According to r2SCANh, ZnAlAsS in R3m has a theoretical band gap of 2.4 eV.
At the DFT (r2SCAN) level, Ti$_{2}$ZrBa$_{3}$O$_{9}$ in P$\bar{3}$m1, No. 164 shows an energy of formation of -3.5 eV per atom.
According to GFN1-xTB (tight binding), Ga$_{2}$InBP$_{4}$ in R3m, No. 160 has a volume of 21 Å³ per atom.
At the hybrid DFT (HSE06) level, Na3Tl2InO6 in C2/m shows a theoretical band gap of 2.2 eV.